Computed values

Q: What does r2SCAN give for amorphous Si44Te56 (remark: a learned potential made the glass)?
A: The static dielectric constant is 10.797.

Task: estimate the r2SCAN result for Sc/Ta-doped HfO2 glass (11 cation % Sc and 6 cation % Ta) (remark: a learned potential made the glass).
Answer: static dielectric constant 20.933

Task: estimate the r2SCAN result for Al-Ta-Ti-O glass (cation ratio Al:Ta:Ti = 70:24:6) (remark: a learned potential made the glass).
Answer: static dielectric constant 12.306

Q: What does r2SCAN+rVV10 give for antimony-selenium glass (15 at.% Sb and 85 at.% Se) (remark: a learned potential made the glass)?
A: The static dielectric constant is 14.4.

Task: estimate the r2SCAN result for Sn-Ga-Hf-O glass (cation ratio Sn:Ga:Hf = 51:30:19) (remark: a learned potential made the glass).
Answer: static dielectric constant 13.706

Task: estimate the r2SCAN result for Si-Ta-Hf-Ti-O glass (cation ratio Si:Ta:Hf:Ti = 30:26:25:19) (remark: a learned potential made the glass).
Answer: static dielectric constant 13.274

Q: What does r2SCAN give for germanium-selenium-sulfur glass (9 at.% Ge, 75 at.% Se and 16 at.% S) (remark: a learned potential made the glass)?
A: The static dielectric constant is 7.414.

Task: estimate the r2SCAN result for Ti/Ta-doped HfO2 glass (10 cation % Ti and 6 cation % Ta) (remark: a learned potential made the glass).
Answer: static dielectric constant 18.560

Q: What does r2SCAN give for arsenic-selenium glass (16 at.% As and 84 at.% Se) (remark: a learned potential made the glass)?
A: The static dielectric constant is 9.757.

Task: estimate the r2SCAN result for SiN0.887 glass (density 2.828 g/cm³) (remark: a learned potential made the glass).
Answer: static dielectric constant 10.726

Q: What does r2SCAN give for Si34.5B4.1La2.5O19.5N39.5 glass (remark: a learned potential made the glass)?
A: The static dielectric constant is 8.026.

Q: What does r2SCAN give for germanium-arsenic-selenium-sulfur glass (28 at.% Ge, 29 at.% As, 13 at.% Se and 30 at.% S) (remark: a learned potential made the glass)?
A: The static dielectric constant is 11.369.

Q: What does r2SCAN give for Al-Mg-Ti-O glass (cation ratio Al:Mg:Ti = 56:33:11) (remark: a learned potential made the glass)?
A: The static dielectric constant is 9.936.

Q: What does r2SCAN give for germanium-silicon-selenium-sulfur glass (27 at.% Ge, 31 at.% Si, 20 at.% Se and 22 at.% S) (remark: a learned potential made the glass)?
A: The static dielectric constant is 11.128.

Q: What does r2SCAN give for amorphous As38Ge29Se33 (remark: a learned potential made the glass)?
A: The static dielectric constant is 14.686.

Q: What does r2SCAN give for amorphous Hf76Si24 oxide (remark: a learned potential made the glass)?
A: The static dielectric constant is 14.719.

Q: What does r2SCAN give for germanium-selenium-sulfur glass (49 at.% Ge, 39 at.% Se and 12 at.% S) (remark: a learned potential made the glass)?
A: The static dielectric constant is 18.418.

Task: estimate the r2SCAN+rVV10 result for germanium-tellurium-selenium glass (14 at.% Ge, 46 at.% Te and 40 at.% Se) (remark: a learned potential made the glass).
Answer: static dielectric constant 34.9

Q: What does r2SCAN give for germanium-selenium glass (5 at.% Ge and 95 at.% Se) (remark: a learned potential made the glass)?
A: The static dielectric constant is 8.285.

Task: estimate the r2SCAN result for Ti-Ta-O glass (cation ratio Ti:Ta = 53:47) (remark: a learned potential made the glass).
Answer: static dielectric constant 21.898

Q: What does r2SCAN give for germanium-silicon-selenium glass (16 at.% Ge, 19 at.% Si and 65 at.% Se) (remark: a learned potential made the glass)?
A: The static dielectric constant is 7.217.

Task: estimate the r2SCAN result for (Ti0.57Te0.43)O2 glass (remark: a learned potential made the glass).
Answer: static dielectric constant 24.921

Q: What does r2SCAN give for Ti/La-doped HfO2 glass (13 cation % Ti and 11 cation % La) (remark: a learned potential made the glass)?
A: The static dielectric constant is 21.112.

Task: estimate the r2SCAN result for Al-Si-Zr-O glass (cation ratio Al:Si:Zr = 73:16:11) (remark: a learned potential made the glass).
Answer: static dielectric constant 8.752

Q: What does r2SCAN+rVV10 give for amorphous As25Se60Te15 (remark: a learned potential made the glass)?
A: The static dielectric constant is 14.8.

Q: What does r2SCAN give for Hf20.6Y14.5Al3.1O50N11.7 glass (remark: a learned potential made the glass)?
A: The static dielectric constant is 20.113.

Q: What does r2SCAN give for Ta-Sc-Ti-La-O glass (cation ratio Ta:Sc:Ti:La = 59:23:13:5) (remark: a learned potential made the glass)?
A: The static dielectric constant is 21.203.

Task: estimate the r2SCAN result for amorphous Ge29As16S55 (remark: a learned potential made the glass).
Answer: static dielectric constant 9.073

Task: estimate the r2SCAN result for germanium-selenium glass (33 at.% Ge and 67 at.% Se) (remark: a learned potential made the glass).
Answer: static dielectric constant 8.451

Q: What does r2SCAN give for amorphous Si66Al34 oxide (remark: a learned potential made the glass)?
A: The static dielectric constant is 4.523.

Q: What does r2SCAN+rVV10 give for arsenic-tellurium-selenium glass (24 at.% As, 37 at.% Te and 39 at.% Se) (remark: a learned potential made the glass)?
A: The static dielectric constant is 23.3.

Q: What does r2SCAN give for germanium-antimony-tellurium glass (21 at.% Ge, 18 at.% Sb and 61 at.% Te) (remark: a learned potential made the glass)?
A: The static dielectric constant is 43.398.